DFT results

Q: What does RPBE//r2SCAN+rVV10 give for MgO(100) from a bare start, with 8.5 O per nm² substituted, each by 2 F (1.41 nm² cell) (remark: a rebuilt layer, which a real surface needn't reach)?
A: The change in vacuum level on surface modification, aligned to the potential in the slab interior is 1.58 eV.

Task: estimate the B2GP-PLYP-D3(BJ)//ωB97X-D3(BJ) result for gaseous BHMe2 (name: dimethylborane).
Answer: IP_vert 11.30 eV and AIE 10.21 eV

Task: estimate the LAK result for LuCu4Al8 (space group I4/mmm) (r2SCAN structure).
Answer: ⟨vF⟩ 7.06 ×10⁵ m/s

Q: What does PBE0-D3(BJ) give for the gas-phase reaction Mo(SiH3)F5 → MoF5 + SiH3?
A: The Mo-Si bond distance to the departing ligand in the reactant complex is 2.574 Å, the total WMBO to the leaving ligand is 0.79, the k_rel (relaxed force constant) of the bond undergoing dissociation is 133 N/m, the q_Bader(LG), reactant (LG = leaving group) is 0.46 e and the electronic dissociation energy to unrelaxed fragments is 165 kJ mol⁻¹.

Q: What does transition-state theory on r2SCAN+rVV10 give for HfCl4 adsorbed on a full inhibitor layer of dichlorodimethylsilane (bound by SiMe2Cl2 → SiC2H6* + 2 Cl*; 2.0 per nm²), less one molecule per cell, on clean W(110) surface (1.48 nm² cell) (remark: not checked against measurements; the inhibitors move aside, over an unknown barrier; with estimated vibrations)?
A: The Arrhenius activation energy of molecular desorption at 250 °C is 2.87 eV, the base-10 logarithm of the Arrhenius A factor for non-dissociative desorption in s⁻¹ at 250 °C is 18.3, the log10(k_des/s⁻¹) for molecular desorption at 150 °C is -15.9, the log10(k_des/s⁻¹) for molecular desorption at 250 °C is -9.4 and the log10(k_des/s⁻¹) for molecular desorption at 350 °C is -4.9.

Task: estimate the r2SCAN+rVV10 result for 4H-SiC(0001), with one OH on each top Si atom, after replacing 1.0 OH per nm² by Cl (0.98 nm² cell) (remark: on the hexagonally stacked one of this polytype's two terraces; the starting surface has a lower form).
Answer: initial mean Bader charge of surface Si later bonded to 1 added Cl 3.02 e, q_Si from Bader analysis, averaged over surface Si with 1 bonded added Cl, after modification 2.92 e, initial mean bond distance to back-bonded C neighbours, intact bonds, for surface Si that takes up 1 added Cl 1.877 Å and final mean length of surviving Si–C back bonds at surface Si coordinated by 1 added Cl 1.871 Å

Task: estimate the r2SCAN result for an O dangling bond (backed by one Si) with added H near the interface of SiO2 on Si(110) (5.8 Å into the amorphous SiO2 from interface 1) (remark: one site in one model; a lower structure may be missing; the same calculation in HSE06 missed its lab check).
Answer: hydrogen binding energy referenced to the free atom for a Fermi level at the silicon valence band edge (positive when bound) 4.76 eV, binding energy relative to an isolated H atom with the Fermi level at Si midgap (positive = bound) 4.38 eV and binding energy relative to an isolated H atom with the Fermi level at the Si conduction band minimum (positive = bound) 4.00 eV

Q: What does a collision-limit estimate on PBE0-D3(BJ) give for the gas-phase reaction InCl2(dmae) → InCl2 + dmae (dmae: 2-dimethylaminoethoxo) (remark: not checked against measurements)?
A: The log10(k∞,max/s⁻¹) at 200 °C is -18.9, the log10(k∞,max/s⁻¹) at 300 °C is -12.0 and the log10(k∞,max/s⁻¹) at 400 °C is -7.2.

Q: What does r2SCAN give for polar orthorhombic (Pca21) Hf0.5Zr0.5O2 with uncompensated vacancies on 1.56% of the O sites ((111) film at 0% biaxial strain, one quasi-random Hf16Zr16O63 cell) (remark: not checked against measurements)?
A: The ⟨ε^S⟩, static relative permittivity is 23.7, the out-of-plane static relative permittivity of the film, strain-clamped is 23.9, the mean electronic dielectric constant is 5.07, the low-frequency dielectric constant along [100], the long axis, at constant strain is 20.7, the ε22^S (static) is 25.7 and the low-frequency dielectric constant along [001], the polar axis, at constant strain is 24.6.

Task: estimate the LAK on r2SCAN geometries result for SnO2:Mo (P42/mnm, 3.12% of Sn sites, [Mo] = 8.6×10²⁰ cm⁻³) (periodic array of neutral dopants, at the undoped r2SCAN lattice, no spin-orbit coupling) (remark: not checked against measurements).
Answer: mean energy of the lowest minority-spin Mo d level in the conduction band (above the valence band edge) 4.05 eV, bottom of the lowest minority-spin Mo d level in the conduction band (above the valence band edge) 3.94 eV, top of the lowest minority-spin Mo d level in the conduction band (above the valence band edge) 4.22 eV, filling of the lowest minority-spin Mo d level in the conduction band 0.0 % and share on Mo of the lowest minority-spin Mo d level in the conduction band 68 %

Task: estimate the LAK on r2SCAN geometries result for an In atom (bonded to 5 O at 2.03 to 2.41 Å) in amorphous In-Ga-O with In:Ga = 1:1 (defect-free, quenched sample 3) (remark: such values missed their lab check, which had only other elements; a learned potential made the glass).
Answer: quadrupole coupling constant C_Q of ¹¹⁵In -308 MHz

Task: estimate the scalar-relativistic LDA result for the isolated neutral Zr–Lu diatomic system (lowest electronic state found, relative to the separate atoms) (remark: not checked against measurements).
Answer: interaction potential at an internuclear distance of 0.35 Å 9561.3 eV, interaction potential at an internuclear distance of 0.4 Å 6543.9 eV, interaction potential at an internuclear distance of 0.45 Å 4605.1 eV, interaction potential at an internuclear distance of 0.5 Å 3270.5 eV, interaction potential at an internuclear distance of 0.6 Å 1698.9 eV and interaction potential at an internuclear distance of 0.7 Å 955.5 eV

Q: What does transition-state theory on rev-vdW-DF2//r2SCAN+rVV10 give for the reaction Ge-H* + SiMe3(NMe2) → Ge-NMe2* + SiHMe3 (SiMe3(NMe2) = (dimethylamino)trimethylsilane) on H-passivated Ge(100)-2×1 with each dimer atom bonded to one H (1.28 nm² cell, gas at 10 Pa) (remark: this method missed its lab check on sticking probabilities; with estimated vibrations)?
A: The log₁₀ of the net reaction rate per surface site (s⁻¹) at 150 °C, side reactions ignored is -16.3, the log₁₀ of the net reaction rate per surface site (s⁻¹) at 250 °C, side reactions ignored is -13.6, the log₁₀ of the net reaction rate per surface site (s⁻¹) at 350 °C, side reactions ignored is -11.7 and the log₁₀ of the net reaction rate per surface site (s⁻¹) at 450 °C, side reactions ignored is -10.3.

Q: What does r2SCAN give for In (space group I4/mmm) (body-centred tetragonal structure, in tension along [001], other stresses relaxed) (remark: in r2SCAN the structure is unstable, or nearly so, even before it's strained)?
A: The volume change at 45% tensile strain is 25.2 %, the volume change at 47.5% tensile strain is 27.2 % and the volume change at 50% tensile strain is 29.2 %.

Q: What does r2SCAN+rVV10 give for one N2 molecule in amorphous HfO2 (at one cell's lowest site, centred 2.47 Å from the nearest atom of the undisturbed glass, closest contact N to O 2.50 Å, at rest) (remark: a learned potential made the glass; for the intact gas, which may also react with the glass)?
A: The largest harmonic wavenumber of the guest species with the host immobilized is 2460 cm^-1, the 2nd largest harmonic wavenumber of the guest species with the host immobilized is 330 cm^-1, the harmonic vibrational frequency of the guest's 3rd highest mode with the glass atoms frozen is 290 cm^-1, the harmonic vibrational frequency of the guest's 4th highest mode with the glass atoms frozen is 260 cm^-1, the harmonic vibrational frequency of the guest's 5th highest mode with the glass atoms frozen is 210 cm^-1 and the harmonic vibrational frequency of the guest's 6th highest mode with the glass atoms frozen is 150 cm^-1.

Task: estimate the r2SCAN+rVV10//rev-vdW-DF2 result for F atom transfer from adsorbed SiFN(CH3)2 to the Si-terminated Mo3Si(110) surface, leaving SiN(CH3)2* (remark: the same calculation in rev-vdW-DF2 missed its lab check).
Answer: Ea from the adsorbed reactant 0.79 eV

Q: What does HISS give for oxygen vacancy in amorphous In–Ga–Zn–O (In:Ga:Zn = 1:2:1) (171-atom sample no. 3, Fermi level at the conduction band minimum, against ½O2) (remark: a learned potential made the glass; not checked against measurements; the highest saddle's energy is only estimated; corrected for the glass's own relaxation)?
A: The ΔEf(min) + ΔEm(long-range) for charge state +2 is 5.29 eV.

Task: estimate the RPBE//rev-vdW-DF2 result for EtCpH adsorbed on Ru/Si-terminated CsCl-type RuSi(110) (EtCpH: 1-ethylcyclopentadiene) (remark: the same calculation in rev-vdW-DF2 missed its lab check).
Answer: adsorption energy, with more negative values meaning stronger binding 0.24 eV and E_f (vs. CH4(g), H2(g)) 8.18 eV

Q: What does ωB97M-V/SMD//B3LYP-D4 give for the wet-etch step in which aqueous HF2⁻ cleaves the Si-Si bond of the Si(OSiH3)2(SiH3)-SiH3 cluster representing the silicon underlying the native oxide (3 further explicit waters, etchant at 1 mol/L, associative path) (remark: this method missed its lab check; B3LYP-D4 and ωB97M-V disagree, so the saddle may be misplaced)?
A: The gas-phase electronic contribution to ΔG‡ at 25 °C is -88.3 kJ mol⁻¹, the continuum solvation contribution to the Gibbs energy of activation at 25 °C is 68.8 kJ mol⁻¹, the vibrational zero-point term in the activation Gibbs energy at T = 25 °C is 13.6 kJ mol⁻¹, the ΔH_therm contribution to ΔG‡(25 °C) is -3.3 kJ mol⁻¹ and the −TΔ‡S (25 °C) is 65.8 kJ mol⁻¹.

Task: estimate the HSE06 result for C on Sc's site in cubic Sc2O3 (space group Ia-3) (on the 24d site with 6 O neighbours at a mean 2.12 Å).
Answer: shortest C–O separation, defect charge +1 1.28 Å, off-center displacement of C (charge state +1) 1.06 Å, shortest C–O separation, defect charge -1 1.29 Å and off-center displacement of C (charge state -1) 1.58 Å

Q: What does LAK + Boltzmann transport with a constant mean free path give for Li2AuGe (space group F-43m) (r2SCAN structure) (remark: not checked against measurements)?
A: The orbital magnetoresistance with the field perpendicular to the current (three-axis average, field × mean free path = 100 T nm) is 0.62 %, the orbital magnetoresistance with the field perpendicular to the current (three-axis average, field × mean free path = 1000 T nm) is 20 %, the longitudinal orbital MR (three-axis average, field × mean free path = 100 T nm) is 0.67 % and the longitudinal orbital MR (three-axis average, field × mean free path = 1000 T nm) is 17 %.

Task: estimate the a collision-limit estimate on ωB97M(2)//PBE0-D3(BJ) result for the gas-phase reaction SiMe3(O2CH) → SiMe3 + O2CH (remark: not checked against measurements).
Answer: log10(k∞,max/s⁻¹) at 200 °C -38.9, log10(k∞,max/s⁻¹) at 300 °C -28.8 and log10(k∞,max/s⁻¹) at 400 °C -21.7

Q: What does B2GP-PLYP-D3(BJ)//ωB97X-D3(BJ) give for the gas-phase dissociative electron attachment e⁻ + BCl2(dmae) → BCl(dmae) + Cl⁻ (dmae: 2-dimethylaminoethoxo) (remark: not checked against measurements)?
A: The thermochemical threshold at 0 K is 1.59 eV.

Task: estimate the transition-state theory on HSE06-D3(BJ)//r2SCAN+rVV10 with a CCSD(T) cluster correction result for the reaction CH3* + H* → CH4(g) (recombinative desorption) at two neighbouring rebonded atoms at a step's foot (Ge-CH3 and Ge-H) on Si(001)-(2×1) with SB steps having rebonded edges and H passivation away from the reaction site (4.73 nm² cell) (remark: r2SCAN+rVV10 missed its lab check on barriers; a state with two lone dangling bonds may have a lower, spin-polarized form).
Answer: log10 of the rate constant in s⁻¹ at 400 °C -7.3, log10 of the rate constant in s⁻¹ at 600 °C -2.6, log10 of the rate constant in s⁻¹ at 800 °C 0.4 and log10 of the rate constant in s⁻¹ at 1000 °C 2.4

Task: estimate the CCSD(T)//ωB97X-D3(BJ) result for gaseous BeCl (name: beryllium monochloride) (remark: not checked against measurements).
Answer: IP_vert 8.77 eV, AIE 8.67 eV, vertical electron affinity 1.14 eV, adiabatic electron affinity 1.23 eV and vertical detachment energy of the anion 1.38 eV

Q: What does transition-state theory on r2SCAN+rVV10 give for the etch step (*N)2(*NH)SiH + HF(g) + H2O(g) → (*N)2(*NH)SiF + H2(g) + H2O(g) (HF replacing H, with H2O as the proton's relay) on β-Si3N4(0001) with 6.0 Si-H and 6.0 NH per nm² (1.50 nm² cell) (remark: this method missed its lab check on barriers)?
A: The log10 of the kinetic constant in s⁻¹ for the adsorbed molecule passing over the barrier at 25 °C is -13.6, the log10 of the kinetic constant in s⁻¹ for the adsorbed molecule passing over the barrier at 250 °C is -2.8 and the log10 of the kinetic constant in s⁻¹ for the adsorbed molecule passing over the barrier at 600 °C is 2.9.

Task: estimate the r2SCAN result for zirconium-doped R3m InGaZnO4 with a dopant concentration of 3.1×10²¹ cm⁻³ (25% of the gallium sites) (crystal with Ga and Zn in separate layers, periodic array of neutral dopants, at the undoped r2SCAN lattice, no spin-orbit coupling) (remark: not checked against measurements).
Answer: Fermi level relative to the conduction band minimum of the undoped host at the same electron concentration with a jellium background 1.997 eV

Task: estimate the BEEF-vdW on rescaled rev-vdW-DF2 geometries result for oxygen diffusion from below toward the Rh(111) surface (the most weakly bound atom of an adsorbed layer of 5.3 O atoms/nm² (3 per cell), with the others left on the surface, from its most stable site up to 2.15 Å deep to that on the surface) (remark: not checked against measurements).
Answer: overall classical barrier height (ZPE excluded) 0.06 eV

Task: estimate the DD-PBE0 on HSE06 geometries result for a Ge-on-Si substitution neighboring a P-on-Si substitution in quartz (O2Si) (space group P3_221) (charge 0, spin 1/2, about C1 symmetry, nucleus: Ge with 4 O at 1.78 to 2.12 Å, part of the defect and with the most spin) (remark: this charge is never the stable one; the isotropic part lacks core polarization).
Answer: isotropic component of the germanium-73 hyperfine tensor -897 MHz and ⁷³Ge axial hyperfine parameter b (defined by A∥ = a + 2b) -16.9 MHz

Q: What does r2SCAN+rVV10 on rescaled r2SCAN geometries give for N at a vacancy trap on the Ti sublattice of Al3Ti (space group I4/mmm) (N next to 4 Al and 1 Ti, including the vacancy's formation, N taken from NH3 with release of H2, removed Ti referred to the pure element) (remark: not checked against measurements)?
A: The solution energy without ZPE correction is 2.60 eV and the impurity solution energy after r2SCAN zero-point correction is 2.16 eV.

Q: What does r2SCAN+rVV10//rev-vdW-DF2 give for decomposition of adsorbed Mo(PF2)2(PF3)3 to adsorbed Mo(PF2)2(PF3)2 and adsorbed PF3 on the Mo(110) surface (remark: this method puts whole depositions too far uphill; a bond is so stretched that an adsorbate may be little more than its pieces)?
A: The reaction energy E_rxn, non-interacting separate adsorbates is -0.47 eV.

Task: estimate the LAK on r2SCAN geometries result for a Ga atom (neighbours O at 1.84, 1.84, 1.85 and 1.85 Å; nearest metal Ga at 3.00 Å; 4.59 Å from the defect) at an O vacancy (charge +1; the missing O was bonded to 3 Ga; nearest metals Ga at 1.7 Å, Ga at 1.8 Å, Ga at 2.1 Å, Ga at 3.1 Å and Ga at 3.1 Å) in amorphous Ga2O3 (remark: a learned potential made the glass; this form is never the stable one in HSE06).
Answer: Ns↑ − Ns↓ in the atom's PAW sphere 0.006 electrons, l = 1 projected spin population in the atom's PAW augmentation sphere 0.004 electrons and local d spin magnetization in the PAW sphere 0.001 electrons